Calculated properties

PET-OMat-S (machine-learned potential) predicts that Ni3AuCu2Sn2 (Pm, #6) ((001) plane strained biaxially by +2.4%) has an average volume per atom of 14.7 Å³/atom.
SevenNet-0 (machine-learned potential) predicts that Hf2ZrO6 (Immm) has a lowest Γ-point phonon frequency excluding acoustic modes (imaginary reported as negative) of 85.73 cm^-1.
PET-OMAD-S (machine-learned potential) gives Ca3NiReSe7 (I4mm) an average volume per atom of 22.6 Å³/atom.
PBE+D3(BJ) predicts that Ga2SeS (P63mc, #186) (+2% strain applied along the [1-100] axis) has a direction-averaged hole mass mh (harmonic mean) of 0.302 m_e, an elastic strain energy of 2.435 meV per atom and a uniaxial stress (+ tensile, − compressive) of 1.804 GPa.